{"formula": "monoclinic zirconium dioxide", "case": "Al–N complex (Al(Zr)–N(O)), charge +2, on the O site with 3 Zr at 2.05 to 2.16 Å, atom: N with 2 O at 1.42 to 1.46 Å, 1 Al at 1.90 Å and 1 Zr at 2.45 Å, part of the defect", "xc": "HSE06 ΔSCF on r2SCAN geometries", "remark": "such values missed their lab check", "N 1s core-level binding energy shift relative to substitutional N on the O site in charge state -1 [eV]": 5.93}
{"formula": "SiO₂/Si(110) structure after nitridation", "case": "N atom (bonded to 3 Si at 1.72 to 1.75 Å; 0.0 Å from the defect's centre; 0.2 Å into the Si from the interface) at an N dangling bond (backed by two Si) (charge 0; spin moment 1 μB; 0.2 Å into the Si from the interface) in a stack", "xc": "HSE06 ΔSCF", "remark": "atoms' shifts narrowly missed their lab check; one small model of the interface; the mean of any spin-split line; the defect has rebonded away from its first site", "N 1s BE shift vs. the same atom without the defect [eV]": 0.08}
{"formula": "pristine RuAl(110)", "case": "N atom (bonded to C and N, and to Ru of the surface) of intact adsorbed benzotriazole, adsorbed at an areal density of 1.00/nm²", "xc": "RPBE ΔSCF on r2SCAN+rVV10 geometries", "remark": "not checked against measurements", "core-level N 1s binding-energy shift (relative to N bonded to N and C in gaseous benzotriazole, after adding the adsorbate-free surface's work function) [eV]": -1.15}
{"formula": "hexagonal gallium(III) nitride", "case": "Mg–O complex (Mg(Ga)–O(N)), charge 0, atom: N with 3 Ga at 1.91 to 1.92 Å and 1 Mg at 2.01 Å, 2.0 Å from the defect", "xc": "r2SCAN ΔSCF", "remark": "such values missed their lab check", "ΔEB(N 1s) relative to the perfect crystal [eV]": -0.64, "N 1s initial-state CLS vs. defect-free bulk [eV]": -0.77, "final-state contribution to the N 1s core-level shift relative to the perfect crystal [eV]": 0.13}
{"formula": "TiN(111) slab capped by a complete O plane in place of the next N plane, with one O–H bond per three capping O atoms", "case": "N atom (in C6H20N3Sn, which has no bond to the surface; bonded to H, 2 C and Sn; donating an H bond to O; one of 2 alike) of reacted Sn(NMe2)4 (split into C6H20N3Sn (with H2 from the slab, with no bond to the surface) and C2H7N (with H from the slab, with no bond to the surface)), adsorbed at an areal density of 1.08/nm²", "xc": "PBEsol ΔSCF on r2SCAN+rVV10 geometries", "remark": "not checked against measurements; an idealized termination; other products may be lower; the hole is probably overscreened in this small cell", "N 1s BE shift vs. N bonded to 2 C and Sn in Sn(NMe2)4(g) (WF of adsorbate-free surface added) [eV]": 0.36}
{"formula": "hydroxylated m-HfO₂(1̄11) with terminal and bridging OH coverages of 2.3 and 2.3 nm⁻²", "case": "N atom (bonded to 2 C and Hf; accepting an H bond from O; one of 2 alike) of intact adsorbed HfCp(NMe2)3, adsorbed at an areal density of 0.76/nm²", "xc": "HSE06 ΔSCF on r2SCAN+rVV10 geometries", "remark": "not checked against measurements", "N 1s binding energy shift vs. N bound to 2 C and Hf in HfCp(NMe2)3 vapor [eV]": 0.19}
{"formula": "diamond cubic silicon", "sg": "Fd3̄m", "case": "interstitial N (Nᵢ), charge -1, atom: N with 2 Si at 1.64 Å, part of the defect", "xc": "PBEsol ΔSCF on r2SCAN geometries", "remark": "such values missed their lab check; one k-point can split like atoms by about 0.3 eV", "N 1s core-level binding energy shift relative to substitutional N on the Si site in charge state -1 [eV]": -2.22}
{"formula": "bare CoSi2(111), ending in a Si-Co-Si trilayer", "case": "N atom (bonded to 2 C and Zr, and to Si of the surface; one of 3 alike) of intact adsorbed ZrCp(NMe2)3, coverage 0.91 per nm²", "xc": "PBEsol ΔSCF on r2SCAN+rVV10 geometries", "remark": "not checked against measurements", "ΔBE(N 1s) vs. N bonded to 2 C and Zr in CpZr(NMe2)3(g), after adding the work function Φ of the adsorbate-free surface [eV]": 1.29}
{"formula": "beta-silicon nitride", "case": "vacancy–vacancy complex (Vac(N)–Vac(Si)), charge -1, on the N site with 3 Si at 1.73 Å and the N site with 3 Si at 1.73 to 1.74 Å, atom: N with 2 Si at 1.63 Å, 1.8 Å from the defect", "xc": "r2SCAN ΔSCF", "remark": "such values missed their lab check", "N 1s binding energy shift with respect to the corresponding site in the pristine bulk [eV]": -3.04, "N 1s binding energy minus its site-averaged value in the defect-free lattice [eV]": -2.94, "N 1s initial-state CLS vs. the equivalent site in defect-free bulk [eV]": -2.83, "final-state contribution to the N 1s core-level shift relative to the same site in the perfect crystal [eV]": -0.21}
{"formula": "cubic indium(III) oxide", "case": "Al–N complex (Al(In)–N(O)), charge +1, on the In site with 6 O at 2.13 to 2.23 Å, atom: N with 1 O at 1.60 Å, 1 Al at 1.93 Å and 2 In at 2.30 Å, part of the defect", "xc": "PBEsol ΔSCF on r2SCAN geometries", "remark": "such values missed their lab check", "N 1s core-level binding energy shift relative to substitutional N on the O site in charge state -1 [eV]": 2.57}
{"formula": "Mo(110)-(2×1) with 0.5 ML of O in threefold hollow sites", "case": "N atom (in N2; bonded to N) of reacted N2O (split into N2 (on Mo) and O (on Mo)), adsorbed at an areal density of 0.89/nm²", "xc": "PBEsol ΔSCF on r2SCAN+rVV10 geometries", "remark": "not checked against measurements; other products may be lower", "core-level N 1s binding-energy shift (relative to N bonded to N and O in gaseous N2O, after adding the adsorbate-free surface's work function) [eV]": -8.28}
{"formula": "2H-WS2", "sg": "P63/mmc", "case": "C on S's site next to N on S's site, 2H polytype, at the measured lattice, charge -1, atom: N with 1 C at 1.68 Å and 3 W at 2.04 Å, part of the defect", "xc": "HSE06 ΔSCF on r2SCAN geometries", "remark": "such values missed their lab check", "N 1s core-level binding energy shift relative to substitutional N on the S site in charge state -1 [eV]": 1.30}
{"formula": "BN", "sg": "F-43m", "case": "Si on B's site next to interstitial H, charge 0, atom: N with 3 B at 1.52 to 1.60 Å and 1 Si at 1.71 Å, 1.7 Å from the defect", "xc": "r2SCAN ΔSCF", "remark": "such values missed their lab check", "ΔEB(N 1s) relative to the perfect crystal [eV]": -0.24, "N 1s initial-state CLS vs. defect-free bulk [eV]": -0.22, "final-state contribution to the N 1s core-level shift relative to the perfect crystal [eV]": -0.02}
{"formula": "pristine Ir(111)", "case": "N atom (in C2H6N; bonded to 2 C, and to 2 Ir of the surface) of the adsorbed product of the step SiMe3* → SiMe2* + Me* (earlier: SiMe3(NMe2) dissociates at its bond to NMe2), adsorbed at an areal density of 0.98/nm²", "xc": "RPBE ΔSCF on r2SCAN+rVV10 geometries", "remark": "not checked against measurements; the product may have lower forms", "shift in nitrogen 1s binding energy, after adding the work function of the surface without adsorbate, from that of N bonded to 2 C and one Si in N,N-dimethyltrimethylsilylamine vapour [eV]": 0.41}
{"formula": "dried amorphous SiO2, with strained, exposed Si and 1.4 free OH per nm²", "case": "N atom (bonded to 2 C, and to Si of the surface) of intact adsorbed 1,2,4-triazole, coverage 0.69 per nm²", "xc": "r2SCAN ΔSCF on r2SCAN+rVV10 geometries", "remark": "not checked against measurements; one small patch, and a learned potential made the glass; the surface is metastable, as it has a lower form", "core-level N 1s binding-energy shift (relative to N bonded to 2 C in gaseous triazole) [eV]": 2.35, "initial-state part of the N 1s shift (relative to N bonded to 2 C in gaseous triazole) [eV]": 3.35, "final-state (screening) part of the N 1s shift (relative to N bonded to 2 C in gaseous triazole) [eV]": -1.00}
{"formula": "a-Al₂O₃/a-Si₃N₄ stack", "case": "N atom (bonded to 3 Si at 1.67 to 1.74 Å; 5.7 Å into the amorphous Si3N4 from the interface) in a stack", "xc": "PBEsol ΔSCF on HSE06 geometries", "remark": "atoms' shifts narrowly missed their lab check; one small model of the interface", "N 1s BE shift (reference: mean peak position inside the amorphous Si₃N₄ film) [eV]": -0.01, "initial-state (IS) term of the N 1s core-level shift (CLS) with the mean line inside the amorphous Si₃N₄ taken as zero [eV]": 0.02, "final-state part of the N 1s CLS (vs. a-Si₃N₄ interior mean) [eV]": -0.03}
{"formula": "pristine NiAl(110)", "case": "N atom (bonded to 2 C and Zr; one of 2 alike) of intact adsorbed Zr(NMe2)4, adsorbed at an areal density of 1.08/nm²", "xc": "RPBE ΔSCF on r2SCAN+rVV10 geometries", "remark": "not checked against measurements; the hole is probably overscreened in this small cell", "N 1s core-level shift with respect to N bound to 2 C and Zr in gaseous TDMAZ after adding the adsorbate-free surface's work function [eV]": -0.08}
{"formula": "hydroxylated anatase TiO₂(001) slab with 4.7 terminally bound OH per nm² of surface", "case": "N atom (in C4H12N2Ti; bonded to 2 C and Ti) of the adsorbed product of the step O-H* + O-Ti(NMe2)3* → (O)2Ti(NMe2)2* + HNMe2 (earlier: Ti(NMe2)4 binds at O-H and loses NMe2 as HNMe2), adsorbed at an areal density of 0.78/nm²", "xc": "r2SCAN ΔSCF on r2SCAN+rVV10 geometries", "remark": "not checked against measurements; the real surface's full reconstruction is left out; the product may have lower forms", "shift in nitrogen 1s binding energy from that of nitrogen bonded to 2 C and Ti in gaseous tetrakis(dimethylamino)titanium [eV]": 0.36, "initial-state part of the N 1s shift (relative to N bonded to 2 C and Ti in gaseous Ti(NMe2)4) [eV]": 1.58, "final-state (screening) part of the N 1s shift (relative to N bonded to 2 C and Ti in gaseous Ti(NMe2)4) [eV]": -1.22}
{"formula": "Ru(0001) with one hcp-bound O atom per four top-layer Ru atoms (2×2 periodicity)", "case": "N atom (bonded to H and 2 C, and to Ru of the surface) of intact adsorbed HNMe2, adsorbed at an areal density of 0.99/nm²", "xc": "RPBE ΔSCF on r2SCAN+rVV10 geometries", "remark": "not checked against measurements", "core-level N 1s binding-energy shift (relative to N bonded to H and 2 C in gaseous HNMe2, after adding the adsorbate-free surface's work function) [eV]": -0.03}
{"formula": "amorphous HfO2 between TiN(001) electrodes with 5.2 more O per nm²", "case": "N atom (bonded to 1 Al at 1.86 Å and 3 Ti at 1.97 to 2.03 Å; bonded to the added Al; in the electrode's outer plane) at Al on Ti's site (0.9 Å outside the electrode's outer plane) in a stack", "xc": "LAK ΔSCF on r2SCAN geometries", "remark": "atoms' shifts narrowly missed their lab check; one small model of the interface; the stack has a lower, rebuilt form; includes a wider rearrangement of the stack; atoms move off their sites", "N 1s BE shift vs. the same atom without the defect [eV]": -0.46}
{"formula": "wurtzite aluminum nitride", "sg": "P6₃mc", "case": "Ca substitutional on Al (Ca(Al)), charge -1, atom: N with 3 Al at 1.82 to 1.83 Å and 1 Ca at 2.19 Å, 2.2 Å from the defect", "xc": "r2SCAN ΔSCF", "remark": "such values missed their lab check", "ΔEB(N 1s) relative to the perfect crystal [eV]": -1.50, "N 1s initial-state CLS vs. defect-free bulk [eV]": -1.46, "final-state contribution to the N 1s core-level shift relative to the perfect crystal [eV]": -0.04}
{"formula": "Si₃N₄ on polar Al₀.₂₅Ga₀.₇₅N surfaces", "case": "N atom (bonded to 3 Si at 1.71 to 1.83 Å; 6.3 Å from the defect's centre; 5.7 Å into the amorphous Si3N4 from the interface at the metal face (0001) of Al0.25Ga0.75N) at interstitial H (charge +1; 1.5 Å into the amorphous Si3N4 from the interface at the metal face (0001) of Al0.25Ga0.75N) in a stack", "xc": "r2SCAN ΔSCF on HSE06 geometries", "remark": "atoms' shifts narrowly missed their lab check; one small model of the interface; includes this model's interface dipole", "ΔBE(N 1s) vs. the interior average of defect-free Al₀.₂₅Ga₀.₇₅N [eV]": 0.45}
{"formula": "(001)Si/Si₃N₄ structure", "case": "N atom (bonded to 3 Si at 1.69 to 1.85 Å; 3.3 Å from the defect's centre; 2.0 Å into the amorphous Si3N4 from the interface) at interstitial H (charge -1; 1.1 Å into the amorphous Si3N4 from the interface) in a stack", "xc": "HSE06 ΔSCF", "remark": "atoms' shifts narrowly missed their lab check; one small model of the interface", "N 1s BE shift vs. the same atom without the defect [eV]": -0.98}
{"formula": "sinoite (disilicon dinitride oxide)", "case": "B–H complex (B(Si)–Hᵢ), charge 0, atom: N with 1 B at 1.49 Å and 2 Si at 1.74 to 1.75 Å, 1.5 Å from the defect", "xc": "PBEsol ΔSCF on r2SCAN geometries", "remark": "such values missed their lab check", "ΔEB(N 1s) relative to the perfect crystal [eV]": 0.12}
{"formula": "ordered Hf₀.₅Zr₀.₅O₂", "sg": "Pc", "case": "N substitutional on O (N(O)), polar orthorhombic phase, Hf and Zr in alternate (001) planes, charge +3, on the O site with 2 Zr at 2.04 to 2.16 Å and 1 Hf at 2.13 Å, atom: N with 2 O at 1.45 to 1.46 Å, 1 Zr at 2.18 Å and 2 Hf at 2.19 to 2.78 Å, part of the defect", "xc": "r2SCAN ΔSCF", "remark": "such values missed their lab check", "N 1s core-level binding energy shift relative to substitutional N on the O site in charge state -1 [eV]": 6.29, "N 1s initial-state CLS vs. N_O (q = -1) [eV]": 5.61, "final-state contribution to the N 1s core-level shift relative to N on the O site in charge state -1 [eV]": 0.68}
{"formula": "α-germanium", "case": "B–N complex (B(Ge)–N(Ge)), at the measured lattice, charge 0, atom: N with 3 Ge at 1.96 Å, part of the defect", "xc": "r2SCAN ΔSCF", "remark": "such values missed their lab check; one k-point can split like atoms by about 0.3 eV", "N 1s core-level binding energy shift relative to substitutional N on the Ge site in charge state -1 [eV]": 0.51, "N 1s initial-state CLS vs. N_Ge (q = -1) [eV]": 0.45, "final-state contribution to the N 1s core-level shift relative to N on the Ge site in charge state -1 [eV]": 0.06}
{"formula": "coherently strained Al₀.₂₅Ga₀.₇₅N on GaN(0001)", "case": "N atom (bonded to 1 Al at 1.91 Å and 3 Ga at 1.95 to 1.96 Å; 3.9 Å from the defect's centre; 3.5 Å into the Al0.25Ga0.75N from the interface at the Ga face (0001) of GaN) at interstitial H (charge -1; 2.3 Å into the Al0.25Ga0.75N from the interface at the Ga face (0001) of GaN) in a stack", "xc": "r2SCAN ΔSCF on HSE06 geometries", "remark": "atoms' shifts narrowly missed their lab check; one small model of the interface; the alloy is an ordered stand-in", "N 1s BE shift vs. the same atom without the defect [eV]": -0.28}
{"formula": "bare Rh(111)", "case": "N atom (bonded to 2 C and Si, and to Rh of the surface; one of 2 alike) of intact adsorbed SiMe2(NMe2)2, coverage 1.01 per nm²", "xc": "RPBE ΔSCF on r2SCAN+rVV10 geometries", "remark": "not checked against measurements", "EB(N 1s) + Φ(adsorbate-free surface) − EB(N 1s, N bonded to 2 C and Si in SiMe2(NMe2)2 gas) [eV]": 0.99}
{"formula": "SiO₂ on polar Al₀.₂₅Ga₀.₇₅N surfaces", "case": "N atom (bonded to 4 Ga at 1.94 to 2.06 Å; 0.6 Å into the Al0.25Ga0.75N from the interface at the N face (000-1) of Al0.25Ga0.75N) in a stack", "xc": "r2SCAN ΔSCF on HSE06 geometries", "remark": "atoms' shifts narrowly missed their lab check; one small model of the interface", "N 1s core-level shift with respect to the mean binding energy in the Al₀.₂₅Ga₀.₇₅N interior [eV]": 0.33}
{"formula": "bare α-Al2O3(0001)", "case": "N atom (bonded to H and 2 C) of intact adsorbed pyrrole, coverage 0.73 per nm²", "xc": "PBEsol ΔSCF on r2SCAN+rVV10 geometries", "remark": "not checked against measurements", "core-level N 1s binding-energy shift (relative to N bonded to H and 2 C in gaseous pyrrole) [eV]": -0.35}
{"formula": "β-Ga2O3", "sg": "C2/m", "case": "F on O's site next to N on O's site, charge 0, on the O site with 3 Ga at 1.84 to 1.94 Å and the O site with 4 Ga at 1.87 to 2.07 Å, atom: N with 4 Ga at 1.88 to 1.97 Å, part of the defect", "xc": "HSE06 ΔSCF on r2SCAN geometries", "remark": "such values missed their lab check", "N 1s core-level binding energy shift relative to substitutional N on the O site in charge state -1 [eV]": 0.77}
{"formula": "SiO2 on GaN(1-100)", "case": "N atom (bonded to 4 Ga at 1.92 to 1.95 Å; 1.7 Å into the GaN from the interface) in a stack", "xc": "r2SCAN ΔSCF on HSE06 geometries", "remark": "atoms' shifts narrowly missed their lab check; one small model of the interface", "N 1s core-level shift with respect to the mean binding energy in the GaN interior [eV]": 0.01}